When the Ba-Cu-In compound BaCuIn5 [P4/mmm] is calculated with HSE06 (remark: doubtful: the k-mesh, or the interpolation on it, may be too coarse), the electronic DOS in a window of about ±0.2 eV centered on the Fermi energy is 0.426 states/eV per atom. When ordered KTe0.5S1.5 [Cc] is calculated with r2SCAN, the mh* (harmonic average over directions) is 3.970 m_e, the polycrystalline shear modulus in the Voigt-Reuss-Hill approximation is 8.69 GPa, the E_Hill is 21.94 GPa, the ν_VRH is 0.262 and the polycrystalline longitudinal sound velocity is 3.190 km/s.